DFT results

Compound, Symmetry, Case, Method, Remark, Result
SnSi6CGe6, P1, "neutral germanium vacancy (VGe) (site 6 of 6), 28-atom supercell, referenced to the pure elements", r2SCAN+SOC, doubtful: it includes the strain energy of another functional's geometry, ΔEf 1.6 eV
HfGeN2O, Cm, "carbon substitutional on nitrogen (CN) (next to 2 Ge and 1 Hf), 1-in-14 replacement", DFT-PBEsol, doubtful: it relaxed to a cell whose proportions differ from the given one's by over 8%, net spin magnetisation per cell 1 Bohr magnetons; largest on-site spin moment 0.508 Bohr magnetons